First-principles data

crystal, symmetry, case, functional, remark, result
elemental silicon, "Fd-3m, cubic", "interstitial B at the perfect screw dislocation, Burgers vector 1/2⟨110⟩, line along ⟨110⟩, core structure: glide set, reconstructed with a double period, one defect per 15.4 Å of line", DFT-r2SCAN, this method missed its lab check, "Eb to the dislocation (Eb > 0 attractive), EF − E_VBM = 0.21 eV 1.95 eV; Eb to the dislocation (Eb > 0 attractive), EF − E_VBM = 0.57 eV 2.67 eV"
gallium mononitride, "P63mc, hexagonal", "Ni on Ga's site at the threading mixed (a+c) dislocation, b = 1/3⟨11-23⟩, line direction [0001], slip plane (1-100), lowest-energy core found, one defect every 10.4 Å along the line", HSE06 on r2SCAN geometries, the same calculation in r2SCAN missed its lab check in Si; may not be converged with the cell's size; the clean core glided as it trapped holes, "Eb to the dislocation (Eb > 0 attractive), EF − E_VBM = 1 eV 1.39 eV; Eb to the dislocation (Eb > 0 attractive), EF − E_VBM = 2.79 eV 1.42 eV"
germanium, "Fd-3m, cubic", "Ga on Ge's site at the Lomer edge dislocation, Burgers vector 1/2⟨110⟩, line along ⟨110⟩, glide plane (001), core structure: 5/7 ring, one defect per 16.1 Å of line", DFT-r2SCAN, this method missed its lab check in Si; the clean dislocation would itself be charged; the crystal between the cell's cores is strongly sheared, binding energy to the dislocation in charge state -1 (positive = attractive) 0.46 eV
GaAs, F-43m, "C on As's site at the As core of the 30° Shockley partial, Burgers vector 1/6⟨112⟩, line along ⟨110⟩, glide plane (111), core structure: glide set, with its core atoms paired along the line, one defect per 16.0 Å of line", DFT-r2SCAN, "this method missed its lab check in Si; includes the potential of a charged line, which depends on the cell", "Eb to the dislocation (Eb > 0 attractive), EF − E_VBM = 0.1 eV 0.54 eV; Eb to the dislocation (Eb > 0 attractive), EF − E_VBM = 0.65 eV 0.54 eV"
carborundum, "P63mc, hexagonal", "B on C's site at the C core of the basal 90° Shockley partial, 4H polytype, Burgers vector 1/3⟨1-100⟩, line along ⟨11-20⟩, glide plane (0001), core structure: glide set, with the single-period reconstruction, one defect per 12.3 Å of line", DFT-r2SCAN, this method missed its lab check in Si, binding energy to the dislocation in charge state -1 (positive = attractive) 1.11 eV; binding energy to the dislocation in charge state +1 (positive = attractive) 2.32 eV; binding energy to the dislocation in charge state 0 (positive = attractive) 1.86 eV
Al, Fm-3m, "Al vacancy at the 1/2⟨110⟩ 60° dislocation, Burgers vector 1/2⟨110⟩, line along ⟨110⟩, glide plane (111), one defect per 8.5 Å of line", r2SCAN on PBEsol geometries, this method missed its lab check, binding energy to the dislocation (positive = attractive) 0.21 eV
W, Im-3m, "interstitial B at the 1/2⟨111⟩ edge dislocation, Burgers vector 1/2⟨111⟩, line along ⟨112⟩, glide plane (110), one defect per 7.7 Å of line", RPBE on PBEsol geometries, the same calculation in r2SCAN missed its lab check, binding energy to the dislocation (positive = attractive) 2.64 eV
aluminium nitride, "P63mc, hexagonal", "Al vacancy at the threading screw (c-type) dislocation, Burgers vector b = [0001], ξ ∥ [0001], most stable core structure found, defect spacing of 10.0 Å along the dislocation line", DFT-r2SCAN, "this method missed its lab check in Si; the core shifts or is rebuilt, so it depends on the defects' spacing", "Eb to the dislocation (Eb > 0 attractive), EF − E_VBM = 1.18 eV 8.56 eV; Eb to the dislocation (Eb > 0 attractive), EF − E_VBM = 3.33 eV 4.30 eV"